First-principles data

At the rev-vdW-DF2 level, the transition state for diffusion of F into the Ru/Si-terminated CsCl-type RuSi(110) surface (the most weakly bound atom of an adsorbed layer of 5.5 F atoms/nm² (4 per cell), with the others left on the surface, between its most stable site on the surface and that 2.15 to 4.3 Å deep) (remark: the saddle leads to a state with a displaced host atom; the saddle leads to a state with another adatom moved) shows a height of F above the clean surface's top atoms of -0.99 Å, a distance from F to the nearest Si of 1.95 Å, a distance from F to the nearest Ru of 2.23 Å, a distance from F to the nearest other F of the layer of 3.08 Å and a Bader charge of F of -0.83 e.